Computed values

- bare Ir(111), C atom (in C7H9; bonded to 3 C, and to Ir of the surface) of the adsorbed product of the step Ru(EtCp)2 → Ru(EtCp)* + EtCp*, coverage 0.98 per nm²: PBEsol ΔSCF on r2SCAN+rVV10 geometries (remark: not checked against measurements; the product may have lower forms) core-level C 1s binding-energy shift (relative to C bonded to 3 C and Ru in gaseous Ru(EtCp)2, after adding the adsorbate-free surface's work function) 0.02 eV